Calculated properties

EuCdZnP2 [P3m1] by DFT (PBEsol) → formation energy from the elements -0.66 eV per atom
WMoN2 [P-6m2], P-6m2 order with 62% unlike pairs by DFT (PBEsol) (remark: doubtful: it includes the strain energy of another functional's geometry) → energy relative to the P-6m2 ordering with 25% unlike pairs 1.995 meV atom⁻¹
Bi2SbScSe2Te4, nanosheet by DFT (PBE) → lattice parameter a 4.238 Å, b-axis length 7.421 Å, mean nearest-neighbour (NN) spacing 2.911 Å, thickness between the outermost atoms 7.277 Å
InBP2 [R3m] by DFT (LDA) → density of states within about 0.2 eV of the Fermi energy 0.103 states/eV per atom
B2 AlNi by MEAM (force field) (remark: without LO-TO splitting) → highest-frequency Γ mode without LO–TO splitting 307 cm^-1
ordered PbHf0.5Ti0.5O3 [Pmm2, no. 25], -0.8% (001) biaxial strain by MS2 → conduction-band effective mass 0.32 m0
IrSb3 [Im-3, no. 204], uniaxial strain ε = -1.6% along [111] by DFT (r2SCAN) → lattice parameter a 9.305 Å, crystal density 9.194 g/cm^3, mean nearest-neighbour (NN) spacing 2.624 Å, shortest bond length from Ir to its first coordination sphere 2.620 Å, d_max from Ir to its first coordination shell 2.635 Å, avg. transverse strain εT 0.435 %; vs observed: unstrained IrSb3 (Im-3): density = 9.32 g/cm³ (300 K); unstrained IrSb3 (skutterudite, Im-3): a = 9.251 Å
LaLuNbO8Ta [P2, no. 3], -2% (010) biaxial strain by AM05 → conduction-band effective mass 2.22 m0
ordered Na0.5Li0.5S [P63/mmc, no. 194] by DFT (LDA) → cell volume per atom 18.1 Å³ per atom
ordered Sn0.25Ge0.5Si0.25O2 [Pmmm, no. 47] by DFT (PBE) → d_max from O to its first coordination shell 1.990 Å
NaLiAsPN4 [I-4], +1.5% uniaxial strain along [001] by DFT (LDA) → conduction-band effective mass 0.54 m0
W3MoGeSi7 [Amm2], +3% biaxial strain in the (010) plane by revTPSS → density of states within about 0.4 eV of the Fermi energy 0.180 states/eV per atom
ordered CaZr0.5Ti0.5O3 [P4/mmm, no. 123] by r2SCAN+rVV10 → bulk modulus K 183 GPa
ordered GeS0.5Se1.5, nanosheet by DFT (r2SCAN) → density of states within about 0.2 eV of the Fermi energy 0.116 states/eV per atom
AsSSbTe2, nanosheet, -1% in-plane biaxial strain by DFT (PBE) → ionization potential 4.84 eV
CaNbAsO6 [P312] by DFT (PBE) → lowest optical phonon frequency at Γ (imaginary shown as negative) 37.86 cm^-1, average ε∞ 4.297, long-wavelength refractive index n∞ averaged over polarisation directions 2.073, linear birefringence (e-ray index minus o-ray index) -0.405
PtCu5 [C2/m] by vdW-DF → density of states within about 0.2 eV of the Fermi energy 0.318 states/eV per atom
zinc-blende GaP, -3% (001) biaxial strain by PET-OMat-S (machine-learned potential) → E(ε) − E(0) 16.37 meV atom⁻¹, mean biaxial stress (tension positive) -4.341 GPa
ScGe2GaSe5 [P3m1] by DFT (r2SCAN) (remark: doubtful) → density of states within about 0.2 eV of the Fermi energy 0.082 states/eV per atom
Bi2Sn3 [Pn-3m, no. 224] by PET-OMAD-S (machine-learned potential) → formation energy from the elements 0.23 eV per atom
cristobalite-like GeSe2 [I-42d, no. 122], uniaxial strain ε = -2.4% along [100] by hybrid DFT (HSE06) (remark: doubtful: it includes the strain energy of another functional's geometry) → E(ε) − E(0) 3.859 meV atom⁻¹
B8FeMn [P2/m, no. 10] by DFT (r2SCAN) → magnetic moment 0.05 μB/atom
O6Si2Ti [C222, no. 21] by HSEsol → computed Eg^dir 5.876 eV
Ag2Al3Co2 [Cm, no. 8], uniaxial strain ε = +2% along [001] by TPSS → computed bandgap energy 0.00 eV
HfN [Fm-3m, no. 225], constrained to the InN lattice by DFT (PBE) → density of states within about 0.2 eV of the Fermi energy 0.360 states/eV per atom, average Fermi velocity 9.576 10⁵ m/s, Voigt–Reuss–Hill shear modulus 102.7 GPa, aggregate Young's modulus Y (VRH) 251.6 GPa, elastic stiffness coefficient c11 308.4 GPa, elastic stiffness coefficient c12 74.28 GPa; vs observed: unstrained HfN (Fm-3m): Young's modulus = 420 GPa (ceramic, 298 K, stoichiometric, porosity unknown); unstrained HfN (rock salt, Fm-3m): shear modulus = 174 GPa, C11 = 679 GPa, C12 = 119 GPa
ordered Hg0.5Zn0.5S [P2, no. 3], uniaxial strain ε = +1.2% along [001] by PET-OMAD-S (machine-learned potential) → E(ε) − E(0) 0.594 meV atom⁻¹, uniaxial stress (tension positive) 0.796 GPa
IrHf2NbO8 [Cmm2], +1.2% uniaxial strain along [100] by PET-OMat-S (machine-learned potential) → cell volume per atom 12.3 Å³ per atom
CrCl3, sheet, +3% biaxial strain in its plane by hybrid DFT (HSE06) → largest local magnetic moment (spin contribution) 3.007 μB
AuCo4GaS8 [F-43m, no. 216], pressurized to 8 GPa by DFT (PBE) → cell volume per atom 15.3 Å³ per atom
ordered In0.8Al0.2Sb [R3m, no. 160] by PET-OMat-S (machine-learned potential) → lowest optical phonon frequency at Γ (imaginary shown as negative) 22.19 cm^-1
Fe5Ni [Cmmm] by DFT (PBE) → density of states within about 0.2 eV of the Fermi energy 1.032 states/eV per atom, spin polarization near the Fermi level 14.00 %, largest local magnetic moment (spin contribution) 2.352 μB
Sc2Fe2N3Cl3 [P-6m2] by DFT (PBE) (remark: not the ground state) → cell volume per atom 15.9 Å³ per atom